Simulation summary

| crystal | case | functional | remark | adsorption energy E_ads (negative = exothermic) [eV] |
|---|---|---|---|---|
| SiH4 on α-cristobalite SiO2(101) with 2.4 trimethylsiloxy and 2.4 OH groups per nm² | molecular adsorption, coverage 0.61 nm⁻² | HSE06-D3//r2SCAN+rVV10 | not checked against measurements; one of several forms of this termination | -0.35 |
| W(NtBu)2(NMe2)2 adsorbed on amorphous HfO2 with 6.7 OH per nm² | coverage 0.42 per nm², intact | RPBE-D3//r2SCAN+rVV10 | not checked against measurements; one small patch, and a learned potential made the glass; at best metastable, as a reacted form is lower in r2SCAN+rVV10 | -1.39 |
| Si2H6 on mono-F-terminated Si(100)-(2×1), both dimer atoms carrying one F each | molecular adsorption, coverage 0.85 nm⁻² | ωB97M-V//r2SCAN+rVV10 | not checked against measurements; at best metastable, as a reacted form is lower in r2SCAN+rVV10 | -0.49 |
| N2 adsorbed on OH-terminated amorphous Al2O3 (7.2 OH nm⁻²) | molecular adsorption, coverage 0.90 nm⁻² | r2SCAN+rVV10 | not checked against measurements; one small patch, and a learned potential made the glass; the surface is metastable, as it has a lower form | -0.22 |